interstitial C at the Σ5 (310)[001] symmetric tilt grain boundary in bcc Mo (carbon at an areal density of one atom per 0.31 nm² of interface, tensile loading normal to the interface at 0 K, no transverse strain allowed, 52-site bicrystal with a minimum width of 5.2 Å and interfaces 13 Å apart) was studied in r²SCAN (remark: not checked against measurements; too small to tell from the scatter between runs), where its change in ideal tensile strength (ITS) with respect to the undoped grain boundary equals 8.7 %.